Calculated properties

crystal, symmetry, system, theory, farthest excursion of the struck atom (after a recoil of 6.91 eV) [Å], farthest excursion of the struck atom (after a recoil of 7.57 eV) [Å], farthest excursion of the struck atom (after a recoil of 8.29 eV) [Å]
GaSb, F-43m, "recoiling Ga atom, bonded to 4 Sb, 144-atom cell at 0 K, kicked about 3° off [110], 38° from pointing at a bonded neighbour, on a line that passes 0.2 Å from the Ga atom 4.3 Å ahead", r2SCAN molecular dynamics, 3.36, 3.66, 5.55